| Crystal | Symmetry | Method | Electronic density of states near the Fermi level (within about 0.4 eV) [states/eV per atom] |
|---|---|---|---|
| Y-Ir-Ni-Al compound Y3IrNi2Al3 | P31m, no. 157 | DFT (PBEsol) | 0.759 |